Task: estimate the r²SCAN+rVV10 result for acetylacetone (enol) adsorbed on chlorinated monoclinic HfO2(-111), with 2.3 terminal Cl and 6.9 bridging Cl per nm² (undissociated, 0.76 molecules/nm²).
Answer: sum of the net atomic Bader charges over the adsorbate 0.00 e and shift in the local vacuum level above the surface upon adsorption -0.49 eV

Q: What does r²SCAN+rVV10 give for a 6-atom Co cluster on Al(111) (remark: this method missed its lab check; reactions weren't searched for, so a lower one may exist)?
A: The energy difference E(surface bonds broken) − E(lowest intact form) is -3.06 eV.

Task: estimate the r²SCAN result for cleavage on the (110) plane of TiO$_{2}$ [P4$_{2}$/mnm] (rutile structure, cleaved between atomic layers 0.71 Å apart, both surfaces O-terminated).
Answer: unrelaxed separation energy at an opening displacement of 1.4 Å 2.599 J/m^2, unrelaxed separation energy at an opening displacement of 1.9 Å 2.951 J/m^2, unrelaxed separation energy at an opening displacement of 2.6 Å 3.172 J/m^2, unrelaxed separation energy at an opening displacement of 3.6 Å 3.282 J/m^2 and energy per unit area to pull the two halves far apart without relaxation 3.333 J/m^2

Task: estimate the r²SCAN-D4//ωB97X-D3(BJ) result for the gas-phase ion-pair formation e⁻ + WSCl3 → WCl3⁺ + S⁻ + e⁻ (remark: not checked against measurements; a ground state's spin is unsure).
Answer: minimum energy thermochemically required for the reaction at 0 K 11.11 eV

Q: What does PBE0-D3(BJ)//ωB97X-D3(BJ) give for the reaction SnF$_{3}$Br(g) + e⁻ → SnF$_{2}$Br⁺(g) + F(g) + 2e⁻ (remark: not checked against measurements)?
A: The minimum energy thermochemically required for the reaction at 0 K is 13.69 eV.

Q: What does CCSD(T)//ωB97X-D3(BJ) give for the dissociation of WO$_{2}$Cl$_{2}$ into WOCl$_{2}$ and O in the gas phase (remark: not checked against measurements; some of this molecule's thresholds have a large triples correction; a ground state's spin is unsure)?
A: The D_0 is 7.10 eV.

Q: What does rev-vdW-DF2 give for atomic I adsorbed on Al/Sc-terminated Al3Sc(111) precovered with 13.8 Al per nm² (1.16 nm² cell)?
A: The nearest surface Al distance from adsorbate I is 2.87 Å.

Q: What does rev-vdW-DF2//r²SCAN+rVV10 give for bis(cyclopentadienyl)ruthenium adsorbed on amorphous Si$_{3}$N$_{4}$ with 4.3×10¹⁴ cm⁻² NH$_{2}$ and 4.3×10¹⁴ cm⁻² NH (surface cell area 1.16 nm²) (remark: not checked against measurements; one patch of a glass that a learned potential made; the slab has a lower form)?
A: The adsorption energy for molecular (undissociated) adsorption, negative if favourable is -0.70 eV.

Task: estimate the r²SCAN+rVV10 result for the reaction O-H* + AlMe2(OiPr) → O-AlMe(OiPr)* + CH4 (first ligand exchange) on non-crystalline InGaZnO$_{4}$ bearing 6.9 surface OH groups per nm² (cell area 1.16 nm²) (remark: one patch of a glass that a learned potential made).
Answer: Al–O interatomic distance for the new bond in the product structure 1.78 Å

Task: estimate the r²SCAN+rVV10 with HSE06 band edges result for lithium on the boron site in h-BN [P6$_{3}$/mmc] (optimal growth conditions for doping, Li at -0.68 eV and B at -1.77 eV on a chemical-potential scale where the pure elements are 0) (remark: not converged with the cell's size; not checked against measurements).
Answer: charge-state 0 formation energy (E$_{F}$ at the VB maximum) 5.39 eV, charge-state -1 formation energy (E$_{F}$ at the VB maximum) 8.01 eV and formation energy ΔE$_{f}$ with the Fermi level at the center of the bandgap 5.26 eV

Q: What does r²SCAN+rVV10 give for the band of the bend of CH bonded to two C (mixed with the skeletal bend at C bonded to two C and N; the 8th highest in wavenumber of 8 such; one mode per cell) at the reacting site after the step aniline → NHPh* + H* (aniline dissociates at a bond to H) on uncovered (111) face of copper (0.9 nm² surface cell) (remark: the product may have lower forms)?
A: The contrib. of named motion to band is 60 %.

Task: estimate the transition-state theory on optB88-vdW//r²SCAN+rVV10 result for bis(ethylcyclopentadienyl)ruthenium adsorbed on a full inhibitor layer of butanethiol (bound by BuSH → C4H9S* + ½ H2; 5.7 per nm²), less one molecule per cell, on clean (0001) facet of Ru (surface cell area 1.57 nm²) (remark: not checked against measurements; with estimated vibrations).
Answer: k$_{B}$ T² d ln k$_{des}$/dT for molecular desorption at 250 °C 0.81 eV, log10[k$_{des}$,mol (s⁻¹)] at 150 °C 8.6, log10[k$_{des}$,mol (s⁻¹)] at 250 °C 10.4 and log10[k$_{des}$,mol (s⁻¹)] at 350 °C 11.7

Q: What does ωB97M-V//ωB97X-D3(BJ) give for the gas-phase electron-impact dissociative ionization C$_{4}$F$_{10}$ + e⁻ → F⁺ + CF$_{3}$CFCF$_{2}$CF$_{3}$ + 2e⁻ (parent molecule: decafluorobutane)?
A: The minimum energy thermochemically required for the reaction at 0 K is 22.34 eV.

Task: estimate the r²SCAN+rVV10 result for a C atom (in a molecule with no bond to the surface; bonded to H and 2 C) of intact adsorbed acetylacetone (enol) on α-cristobalite SiO2(101) with 2.4 OSiMe3 and 2.4 OH per nm² (coverage 0.61 per nm²) (remark: one of several forms of this termination; at best metastable, as a reacted form is lower).
Answer: d(C–H) 1.08 Å, shortest C–C bond length 1.37 Å, C-C bond length (max) 1.42 Å and Δz above the uppermost heavy atom of the adsorbate-free surface 0.9 Å

Q: What does HSE06-D3//r²SCAN+rVV10 give for iPrOH adsorbed on bare α-MoO3(010) (coverage 0.77 per nm², intact)?
A: The adsorption energy E$_{ads}$ (negative = exothermic) is -0.40 eV.

Task: estimate the DD-RSH-CAM result for a copper substitutional in diamond (C).
Answer: nearest-neighbour Cu–C distance, charge state +2 1.80 Å, Cu displacement from the ideal lattice site, charge state +2 0.06 Å, nearest-neighbour Cu–C distance, charge state +1 1.80 Å, Cu displacement from the ideal lattice site, charge state +1 0.05 Å, nearest-neighbour Cu–C distance, charge state 0 1.79 Å and Cu displacement from the ideal lattice site, charge state 0 0.00 Å

Task: estimate the ωB97M-V//ωB97X-D3(BJ) result for the gas-phase dissociation Ru(allyl)Br(CO)2⁻ → Ru(allyl)Br(CO)⁻ + CO (remark: not checked against measurements).
Answer: ΔE of dissociation at 0 K 1.31 eV

Task: estimate the rev-vdW-DF2//r²SCAN+rVV10 result for the etch step (*C)2SiH2 + H(g) → (*C)SiH3 + *C• (H• breaking the Si-C back bond, from the Si side; once the site has reacted with 1 H2) on 4H-SiC(0001), with one H on each top Si atom (0.98 nm² cell) (remark: not checked against measurements; on the hexagonally stacked one of this polytype's two terraces; other bonds change too).
Answer: energy change on forming the product from the separated reactants -0.37 eV

Task: estimate the LAK on r²SCAN geometries result for a Zn atom (bonded to 4 O; 3.64 Å from the defect) at an O vacancy holding one H (charge +1; as H on metal; the missing O was bonded to 3 In and 1 Zn; nearest metals Zn at 1.9 Å, In at 2.2 Å, In at 2.3 Å, In at 2.7 Å and Zn at 3.6 Å) in amorphous 1:1:2 indium-gallium-zinc oxide (remark: such values missed their lab check; a learned potential made the glass; includes a lasting rearrangement of the glass).
Answer: nuclear quadrupole coupling constant C_Q of ⁶⁷Zn 39.4 MHz

Q: What does ωB97M-V with measured sublimation enthalpies give for the reaction Rh(EtCp)(CO)2(g) + 7 O2(g) → Rh(s) + 7 CO2(g) + 2 CO(g) + 9/2 H2(g) (remark: this method missed its lab check)?
A: The heat of reaction at 298 K (ΔH) is -28.22 eV.

Q: What does r²SCAN give for an O atom (bonded to 2 In and 1 Zn at 1.92 to 2.11 Å) in amorphous 3:1:2 indium-gallium-zinc oxide (quenched sample no. 5, free of defects) (remark: such values missed their lab check; a learned potential made the glass)?
A: The nuclear quadrupole coupling constant C_Q of ¹⁷O is 5.47 MHz and the EFG asymmetry parameter η is 0.27.

Task: estimate the rev-vdW-DF2//r²SCAN+rVV10 result for the reaction As4(g) → As4* (adsorption of a growth species) on clean Si(001)-(2×1) (2.36 nm² supercell) (remark: not checked against measurements).
Answer: adsorption energy E(surface + adsorbate) − E(surface) − E(free adsorbate) -1.31 eV

Task: estimate the ωB97X-D3(BJ) result for the gas-phase silylation reaction Zn(C$_{2}$H$_{5}$)$_{2}$ + Si$_{2}$H$_{6}$ → Zn(C$_{2}$H$_{5}$)(SiH$_{3}$) + SiH$_{3}$CH$_{2}$CH$_{3}$.
Answer: reaction entropy change ΔS at 298 K and a pressure of 1 bar 13.4 J/(mol K) and ΔZPVE from reactants to products 2.5 kJ mol⁻¹

Q: What does r²SCAN+rVV10 give for Hf adatom on a freestanding 1T-phase HfSe$_{2}$ monolayer (remark: such values missed their lab check)?
A: The (0/−1) CTL above the VBM is 0.92 eV, the (0/−1) CTL below the CBM is 0.03 eV and the Fermi-level position of the 0/-1 charge-state transition, with the vacuum level as zero is -4.98 eV.